DFT results

[DFT-r2SCAN] ScNi₂Sn (#194): shear modulus = 59.1 GPa, Young's modulus = 154 GPa, Poisson ratio = 0.30, density = 7.39 g/cm³, hydrostatic bulk modulus = 130 GPa, universal anisotropy index = 0.11
[r2SCAN+U] Sr₂DyPuO₆ (#14): formation energy = -3.42 eV per atom
[DFT-r2SCAN] ScMoO₄Br (#12): distance to the next valence band = 0.44 eV
[DFT-HSE06] CuZnPtO₄ (#74): computed band gap = 2.87 eV
[DFT-r2SCAN] SrMg₃Al₂ (#12): resistivity times mean free path along worst axis = 32.7 ×10⁻¹⁶ Ω m²
[DFT-r2SCAN] Ti₅NbSn₂ (#115): mean Bader charge (Ti) = 0.72 e, mean Bader charge (Nb) = -0.36 e, mean Bader charge (Sn) = -1.63 e
[DFT-r2SCAN] BaRu₂Ge₂ (#139): resistivity times mean free path along worst axis = 32.7 ×10⁻¹⁶ Ω m²
[DFT-r2SCAN] Ca₂IrCu₂ (#15): interband ε2 (3 eV) = 9.5, interband ε2 (5 eV) = 5.4
[DFT-r2SCAN] Sc₂ZnAs (#38): elastic constant (C44) = 53.7 GPa, elastic constant (C55) = 50.4 GPa, elastic constant (C66) = 98.1 GPa
[r2SCAN+U] TlNpSn₂Cl₈ (#2): formation energy = -1.54 eV per atom
[DFT-r2SCAN] Np₂H₄S (#166): electron density of states mass = 1.0 m_e, effective density of conduction states at 300 K = 2.5e+19 per cm³, distance to the next conduction band of its spin = 0.73 eV, hole mass = 15 m_e, hole density of states mass = 16 m_e, effective density of valence states at 300 K = 1.6e+21 per cm³
[DFT-r2SCAN] ScPt₂Zn₃ (#191): volume = 16.1 Å³ per atom
[r2SCAN shifted to the HSE06 gap] Li₂ZrS₃ (#12): refractive index at 589 nm (perpendicular to the ab plane) = 2.67, refractive index at 589 nm (along b) = 2.88, refractive index at 589 nm (along a) = 2.89
[DFT-r2SCAN] La₄Pd₁₂Sn (#229): interband ε2 (0.5 eV) = 36, interband ε2 (0.75 eV) = 25, interband ε2 (1 eV) = 29, interband ε2 (1.25 eV) = 24, interband ε2 (1.5 eV) = 17, interband ε2 (2 eV) = 16
[r2SCAN+rVV10] NaTl₂PaS₄ (#10): hole mass (at 4° from the normal to the ab plane) = 0.36 m_e, hole mass (along b) = 1.2 m_e, hole mass (at 4° from a) = 2.6 m_e
[DFT-r2SCAN] TaCo2Pd (P4/mmm): mean Bader charge (Ta) = 1.37 e, mean Bader charge (Co) = -0.27 e, mean Bader charge (Pd) = -0.82 e